| Crystal | Case | Functional | Remark | Result |
|---|---|---|---|---|
| S in place of Co at the Σ = 5 (310) symmetric tilt grain boundary (tilt axis [001]) in fluorite CoSi2 | solute on the Co site 0.3 Å away from the interface plane, boundary area of 0.89 nm² per solute atom | r²SCAN | not checked against measurements; a lower, rearranged form isn't counted | segregation energy E_seg (zero: solute substituting in bulk CoSi2, negative: bound) 0.32 eV |
| Zn_Si at the CoSi2(111) (Si-terminated)/TaN(0001) (WC-type, Ta-terminated) coincidence interface | area per solute 0.86 nm², supercell with 7:12 surface cells, rotation angle 10.9°, in-plane strains in TaN of -2.2% and -2.2% | RPBE | not checked against measurements; an idealized interface, with no sites tried inside the TaN | segregation energy at the most stable site, relative to a substitutional site in bulk CoSi2 (negative = favorable segregation) -0.53 eV |
| Mn substituting for Si at the coincidence interface of Si-terminated CoSi2(111) with Si-terminated 3C-SiC(111) | substituting for Si 2.3 Å from the interface plane, one solute atom per 1.10 nm², matched at 9:13 surface cells, rotated by 13.9°, SiC strained by 1.5% and 1.5% | r²SCAN | not checked against measurements; an idealized interface, with no sites tried inside the SiC | segregation energy E_seg (zero: solute substituting in bulk CoSi2, negative: bound) -0.52 eV |
| substitutional Zn on the Co site at the coincidence-site interface of Si-terminated CoSi2(111) and β-Si3N4(0001) | area per solute 0.49 nm², supercell with 4:1 surface cells, rotation angle 0°, in-plane strains in Si3N4 of -1.2% and -1.2% | PBEsol | not checked against measurements; an idealized interface, with no sites tried inside the Si3N4; depends on the coverage, as the cell is narrow | segregation energy at the most stable site, relative to a substitutional site in bulk CoSi2 (negative = favorable segregation) -0.83 eV |